{"formula": "TiCu2Pd", "sg": "P4/mmm", "xc": "HISS", "remark": "doubtful: the cell and its end members may not have kept one structure", "E_mix (ref. TiPd3 and TiCu3, both Pm-3m) [meV atom⁻¹]": -113.1}